DFT results

At the PBE level, K4P3Br3 in Cm, no. 8 shows a shortest bond length from K to its first coordination sphere of 3.130 Å.
At the r²SCAN+rVV10 level, HfZrTa3NbC6 in Cm, no. 8 shows a D(E) averaged from about 0.4 eV below to about 0.4 eV above E_F of 0.286 states/eV per atom.
At the optB88-vdW level, magnesium hafnate (MgHfO3) in P4mm, no. 99 (remark: doubtful) shows a hole eff. mass (directional harmonic avg.) of 1.786 m_e.
According to PET-MAD-S 1.6 (machine-learned potential), ZrWN in Cm (remark: without LO-TO splitting) has a highest optical phonon frequency at Γ of 622 cm-1.
At the PBEsol level, TaWRh3Cu in R3m, no. 160 (lattice fixed to that of TaWCo3Cu) shows a D(E) averaged from about 0.2 eV below to about 0.2 eV above E_F of 0.856 states/eV per atom.
According to PBE, CaCo2CO in Fmmm (at 8 GPa) has a D(E) averaged from about 0.2 eV below to about 0.2 eV above E_F of 0.493 states/eV per atom.
At the CHGNet 0.3.0 (machine-learned potential) level, SnCuPF in P4/mmm, no. 123 (remark: without LO-TO splitting) shows a highest optical phonon frequency at Γ of 289 cm-1.
At the PBE level, Sn3PtS8 in R-3m, no. 166 shows an elastic tensor component C13 of 19.38 GPa, an elastic tensor component C33 of 97.17 GPa, an elastic tensor component C44 of 25.16 GPa, a Poisson's ratio (Voigt–Reuss–Hill average) of 0.230, a polycrystalline longitudinal elastic wave velocity v_l of 4.002 km s⁻¹ and a polycrystalline shear wave velocity of 2.371 km s⁻¹.
According to LAK, Zr2PO in R-3m (at 7.5 GPa) (remark: doubtful: the average over energy may be far from the value at the Fermi level itself, and can even change the other way) has a D(E) averaged from about 0.2 eV below to about 0.2 eV above E_F of 0.500 states/eV per atom.
At the PBE+D3(BJ) level, Ga2AlSb3 in P3m1, no. 156 shows a formation enthalpy of -0.1 eV atom⁻¹.
According to PBEsol, TiWAs2 in Imm2, no. 44 has a longest As bond length in the first coordination shell of 2.578 Å.
At the PBEsol level, MnFe2Pd4Pt5 in Pmm2 (+2% uniaxial strain along [010], other dimensions held) shows a D(E) averaged from about 0.4 eV below to about 0.4 eV above E_F of 0.943 states/eV per atom, an electron spin polarization in an energy window around E_F of -22.70 %, a largest local magnetic moment (spin contribution) of 3.754 μ_B, a strain-induced change in total energy of 4.959 meV atom⁻¹ and a uniaxial normal stress (compression negative) of 5.786 GPa.